Q: What does SevenNet-0 (machine-learned potential) give for BaSrLa2Ti4O12 (I4/mmm)?
A: The highest zone-centre vibration of the computed cell is 634.4 cm⁻¹ and the energy of mixing from BaLaTi2O6 and SrLaTi2O6 in the P4/mmm structure is 1.510 meV/atom.

Q: What does r²SCAN give for MoRuGe4(100) (P2_1/m) (slab thickness = 6.3 Å)?
A: The density of states within about 0.2 eV of the Fermi level is 0.631 states/eV per atom.